DFT results

monoclinic HfO2 (P21/c), W on Hf's site next to a vacancy of O, on the O site with 3 Hf neighbours at a mean 2.08 Å, net spin 2 μB at charge +2 and 1 μB at charge +1, in a metastable form at charge +2 and +1 by hybrid DFT (HSE06) → mass-weighted displacement ΔQ between the charge states (+2/+1) 3.84 amu^½ Å, largest displacement of an atom between the charge states (+2/+1) 0.17 Å